First-principles data

1. Ru at the Σ13 (510)[001] symmetric tilt grain boundary in fcc Cu, most open Cu substitutional site, solute coverage 1/0.98 nm⁻²: r2SCAN meta-GGA (remark: this method missed its lab check) segregation energy from a substitutional site in bulk Cu (negative if bound) -0.28 eV